orthorhombic Pmc2₁ MgZnO2 with W at 1.3×10²¹ cm⁻³ on 6.25% of Mg sites, ordered alloy, periodic array of neutral dopants, at the undoped r2SCAN lattice, second-lowest competing form, site symmetry m by r2SCAN (remark: not checked against measurements) -> energy relative to the preferred form with site symmetry m 0.12 eV, mean nearest-neighbor distance of W 2.036 Å, shortest nearest-neighbor distance of W 1.854 Å, longest nearest-neighbor distance of W 2.105 Å, displacement of W from the lattice site 0.52 Å, magnetic moment per dopant 2.01 μB